According to DD-PBE0 on HSE06 geometries, a vacancy of Al next to interstitial H in α-Al2O3 (R-3c) (charge -1, spin 1/2, about C1 symmetry, nucleus: Al with 6 O at 1.82 to 1.98 Å, 1.93 Å from the atom with the most spin) (remark: the isotropic part lacks core polarization) has an isotropic hyperfine parameter a for ²⁷Al of -24.0 MHz and a b(²⁷Al) = (A$_{∥}$ − A$_{iso}$)/2 of 1.21 MHz.
At the HSE06 level, substitutional silicon on the aluminum site in wurtzite aluminium nitride (P6$_{3}$mc) (charge 0, spin 1/2, about Cs symmetry, nucleus: Al with 4 N at 1.88 to 1.91 Å, 5.22 Å from the atom with the most spin, mean of 2 alike) (remark: this charge is never the stable one; the isotropic part lacks core polarization) shows an isotropic hyperfine parameter a for ²⁷Al of 33.2 MHz and a b(²⁷Al) = (A$_{∥}$ − A$_{iso}$)/2 of 1.08 MHz.